Calculated properties

formula & system & method & initial length of the H–Si bond to the surface [angstrom] & q(H) of the kicked atom (Bader partitioning, before recoil) [e] \\
\hline
initially clean asymmetric-dimer Si(100)-p(2×2) with HF added to a coverage of 3.4 × 10¹⁴ cm⁻² & recoil ejection of H from the surface, H knocked outward at 0° to the surface normal, starting 0.08 Å below the highest atom, 1 H-Si bond to the substrate, 1.18 nm² supercell at 0 K & r²SCAN & 1.49 & -0.59 \\